Simulation summary

[HSE06//r²SCAN+rVV10] hydroxylated anatase TiO2(001), with 4.7 terminal OH per nm², after replacing 0.8 OH per nm² by Cl, reaction OH(surface) + 1/2 Cl2(g) → Cl(surface) + 1/2 O2(g) + 1/2 H2(g), 1.28 nm² slab cell (remark: not checked against measurements; a rebuilt layer, which a real surface needn't reach): mean reaction energy (from zero up to this coverage) = 1.55 eV
[r²SCAN+rVV10] rearranged form of bare β-Ga2O3(010), after adsorbing 10.2 H per nm², reaction H(g) → H(surface), 1.37 nm² cell (remark: not checked against measurements; a rebuilt layer, which a real surface needn't reach): mean reaction energy (from zero up to this coverage) = -2.92 eV
[RPBE//r²SCAN+rVV10] initially bare NiSi(010), in the setting Pnma, whose b is the shortest axis, after adsorbing 10.6 F per nm², reaction F(g) → F(surface), 1.13 nm² cell (remark: not checked against measurements; a rebuilt layer, which a real surface needn't reach; the starting surface has a lower form): mean reaction energy (from zero up to this coverage) = -4.66 eV
[r²SCAN+rVV10] initially bare TiN(111), ending in Ti, after replacing 1.1 N per nm² by 3 Cl each, reaction N(surface) + 3 HCl(g) → 3 Cl(surface) + NH3(g), 0.93 nm² slab cell (remark: not checked against measurements; its electronic state is in doubt): mean reaction energy (from zero up to this coverage) = -6.33 eV
[RPBE//r²SCAN+rVV10] ruthenium (0001) surface, bare before adsorption, with 7.9 × 10¹⁴ S atoms/cm² adsorbed, reaction H2S(g) → S(surface) + H2(g), 0.76 nm² slab cell (remark: r2SCAN+rVV10 missed its lab check): mean reaction energy (from zero up to this coverage) = -1.65 eV
[HSE06//r²SCAN+rVV10] clean amorphous InGaZnO4 surface after O-to-S exchange at 6.0 sites per nm², reaction O(surface) + 1/2 S2(g) → S(surface) + 1/2 O2(g), 1.16 nm² slab cell (remark: not checked against measurements; a rebuilt layer, which a real surface needn't reach; one patch of a glass that a learned potential made): mean reaction energy (from zero up to this coverage) = 0.57 eV
[rev-vdW-DF2//r²SCAN+rVV10] β-Si3N4(0001) (6.0 NH2/nm², 6.0 NH/nm²) after F substitution of 2.0 NH2/nm², reaction NH2(surface) + 1/2 F2(g) → F(surface) + 1/2 N2(g) + H2(g), 1.50 nm² slab cell (remark: not checked against measurements): mean reaction energy (from zero up to this coverage) = -2.87 eV
[r²SCAN+rVV10] initially bare rutile-phase SnO2(110) with O replaced by Cl (2 Cl per O) at an areal density of 0.8 O nm⁻², reaction O(surface) + Cl2(g) → 2 Cl(surface) + 1/2 O2(g), 1.29 nm² slab cell (remark: not checked against measurements; sensitive to the slab's thickness): mean reaction energy (from zero up to this coverage) = -1.76 eV
[rev-vdW-DF2//r²SCAN+rVV10] H-terminated Si(110) surface, one H atop each top Si atom, after Br substitution of 0.8 H nm⁻², reaction H(surface) + HBr(g) → Br(surface) + H2(g), 1.25 nm² slab cell (remark: r2SCAN+rVV10 missed its lab check on metals): mean reaction energy (from zero up to this coverage) = -0.89 eV
[rev-vdW-DF2//r²SCAN+rVV10] Br-covered NiAl(110) at a coverage of 13.0 Br atoms/nm², starting from the clean surface, reaction HBr(g) → Br(surface) + 1/2 H2(g), 0.92 nm² slab cell (remark: r2SCAN+rVV10 missed its lab check; a rebuilt layer, which a real surface needn't reach): mean reaction energy (from zero up to this coverage) = -1.04 eV
[rev-vdW-DF2//r²SCAN+rVV10] rearranged form of bare C54-TiSi2(001), after adsorbing 15.3 H per nm², reaction H(g) → H(surface), 1.57 nm² slab cell (remark: not checked against measurements; a rebuilt layer, which a real surface needn't reach): mean reaction energy (from zero up to this coverage) = -2.58 eV
[r²SCAN+rVV10] rearranged, fluorinated (-111) surface of monoclinic ZrO2 with fluorine on it, after adsorbing 0.8 molecules of HF per square nanometer, reaction HF(g) → HF(surface, split or whole), 1.33 nm² slab cell (remark: not checked against measurements; a rebuilt layer, which a real surface needn't reach): mean reaction energy (from zero up to this coverage) = -1.19 eV
[HSE06//r²SCAN+rVV10] hydroxylated MgO(111) with 13.1 bridging OH/nm², plus 1.1 adsorbed HF/nm², reaction HF(g) → HF(surface, split or whole), 0.92 nm² slab cell (remark: not checked against measurements; a rebuilt layer, which a real surface needn't reach): mean reaction energy (from zero up to this coverage) = -1.42 eV
[rev-vdW-DF2//r²SCAN+rVV10] iridium (111) surface, bare before adsorption, with 3.9 × 10¹⁴ N atoms/cm² adsorbed, reaction 1/2 N2(g) → N(surface), 0.76 nm² slab cell (remark: r2SCAN+rVV10 missed its lab check): mean reaction energy (from zero up to this coverage) = -0.16 eV, mean reaction energy (from 1.3 per nm² up to this coverage) = -0.10 eV
[RPBE//r²SCAN+rVV10] initially bare AlN(10-10), after replacing 2.2 N per nm² by 3 F each, reaction N(surface) + 3 HF(g) → 3 F(surface) + NH3(g), 0.93 nm² cell (remark: not checked against measurements): mean reaction energy (from zero up to this coverage) = -5.82 eV, mean reaction energy (from 1.1 per nm² up to this coverage) = -5.42 eV
[HSE06//r²SCAN+rVV10] initially bare Si0.5Ge0.5(100), with buckled dimers (p(2×2)), after adsorbing 4.9 HCl per nm², reaction HCl(g) → HCl(surface, split or whole), 1.23 nm² slab cell (remark: r2SCAN+rVV10 missed its lab check on metals; a rebuilt layer, which a real surface needn't reach; one random arrangement of the alloy): mean reaction energy (from zero up to this coverage) = -1.81 eV, mean reaction energy (from 3.3 per nm² up to this coverage) = -0.72 eV
[RPBE//r²SCAN+rVV10] monolayer MoS2, after adsorbing 5.7 F per nm², reaction HF(g) → F(surface) + 1/2 H2(g), 1.40 nm² cell (remark: not checked against measurements; a rebuilt layer, which a real surface needn't reach; its electronic state is in doubt): mean reaction energy (from zero up to this coverage) = 1.04 eV
[RPBE//r²SCAN+rVV10] copper (110) surface, bare before adsorption, with 16.7 × 10¹⁴ H atoms/cm² adsorbed, reaction H(g) → H(surface), 0.72 nm² slab cell (remark: r2SCAN+rVV10 missed its lab check; a rebuilt layer, which a real surface needn't reach): mean reaction energy (from zero up to this coverage) = -2.24 eV
[rev-vdW-DF2//r²SCAN+rVV10] rearranged hydroxyl-terminated (OH) hexagonal La2O3(0001) slab in which Cl atoms replace 7.5 OH groups per nm², reaction OH(surface) + HCl(g) → Cl(surface) + H2O(g), 1.20 nm² slab cell (remark: not checked against measurements; a rebuilt layer, which a real surface needn't reach): mean reaction energy (from zero up to this coverage) = -0.70 eV, mean reaction energy (from 5.0 per nm² up to this coverage) = -0.32 eV
[RPBE//r²SCAN+rVV10] initially clean Ge(100)-p(2×2) with buckled dimers after adsorption of 6.3 H atoms per nm², reaction 1/2 H2(g) → H(surface), 1.28 nm² slab cell (remark: r2SCAN+rVV10 missed its lab check on metals): mean reaction energy (from zero up to this coverage) = -0.38 eV, mean reaction energy (from 4.7 per nm² up to this coverage) = -0.40 eV
[RPBE//r²SCAN+rVV10] molybdenum (110) surface, bare before adsorption, with 10.7 × 10¹⁴ F atoms/cm² adsorbed, reaction HF(g) → F(surface) + 1/2 H2(g), 0.84 nm² slab cell (remark: r2SCAN+rVV10 missed its lab check): mean reaction energy (from zero up to this coverage) = -0.94 eV
[rev-vdW-DF2//r²SCAN+rVV10] initially clean bixbyite In2O3(111) with 4.5 adsorbed H atoms per nm², reaction 1/2 H2(g) → H(surface), 1.78 nm² slab cell (remark: not checked against measurements; a rebuilt layer, which a real surface needn't reach; electrons probably enter the slab's conduction band, so it's sensitive to the cell and method): mean reaction energy (from zero up to this coverage) = -0.37 eV, mean reaction energy (from 2.3 per nm² up to this coverage) = -0.10 eV
[r²SCAN+rVV10] initially bare HfO2(-111) (monoclinic phase), 6.9 O/nm² exchanged, 2 F in for every O out, reaction O(surface) + F2(g) → 2 F(surface) + 1/2 O2(g), 1.31 nm² slab cell (remark: not checked against measurements): mean reaction energy (from zero up to this coverage) = -5.06 eV
[r²SCAN+rVV10] aluminum (111) surface, bare before adsorption, with 1.2 × 10¹⁴ F atoms/cm² adsorbed, reaction 1/2 F2(g) → F(surface), 0.83 nm² slab cell (remark: this method missed its lab check): mean reaction energy (from zero up to this coverage) = -4.20 eV
[r²SCAN+rVV10] N-covered RuAl(110) at a coverage of 16.0 N atoms/nm², starting from the clean surface, reaction N(g) → N(surface), 1.00 nm² slab cell (remark: this method missed its lab check; a rebuilt layer, which a real surface needn't reach; r2SCAN+rVV10's magnetism here may be an artefact): mean reaction energy (from zero up to this coverage) = -5.33 eV
[rev-vdW-DF2//r²SCAN+rVV10] GaN(10-10) (initially clean) + 2.0 HF(ads) per nm², reaction HF(g) → HF(surface, split or whole), 0.99 nm² slab cell (remark: not checked against measurements): mean reaction energy (from zero up to this coverage) = -2.75 eV, mean reaction energy (from 1.0 per nm² up to this coverage) = -2.98 eV
[r²SCAN+rVV10] silver (100) surface, bare before adsorption, with 3.0 × 10¹⁴ Br atoms/cm² adsorbed, reaction Br(g) → Br(surface), 1.33 nm² slab cell (remark: this method missed its lab check): mean reaction energy (from zero up to this coverage) = -3.28 eV
[rev-vdW-DF2//r²SCAN+rVV10] nickel (111) surface, bare before adsorption, with 14.4 × 10¹⁴ Cl atoms/cm² adsorbed, reaction 1/2 Cl2(g) → Cl(surface), 0.62 nm² slab cell (remark: r2SCAN+rVV10 missed its lab check; a rebuilt layer, which a real surface needn't reach; its electronic state is in doubt): mean reaction energy (from zero up to this coverage) = -1.33 eV, mean reaction energy (from 9.6 per nm² up to this coverage) = -0.72 eV
[r²SCAN+rVV10] Cl-covered GaAs(110) at a coverage of 17.7 Cl atoms/nm², starting from the clean surface, reaction Cl(g) → Cl(surface), 1.35 nm² slab cell (remark: this method missed its lab check on metals; a rebuilt layer, which a real surface needn't reach): mean reaction energy (from zero up to this coverage) = -2.81 eV
[RPBE//r²SCAN+rVV10] (0001)-oriented α-phase Al2O3 (initially adsorbate-free) with 2 Cl substituted per O removed, at 0.7 O removed per nm², reaction O(surface) + Cl2(g) → 2 Cl(surface) + 1/2 O2(g), 1.37 nm² slab cell (remark: not checked against measurements): mean reaction energy (from zero up to this coverage) = -1.45 eV